Simulation summary

formula	symmetry	functional	remark	mixing energy relative to Si2C3 and Ge2C3 in the Cm structure [meV per atom]
ordered Si1.5Ge0.5C3	Cm, #8	HSE06	doubtful: it includes the strain energy of another functional's geometry	-9.101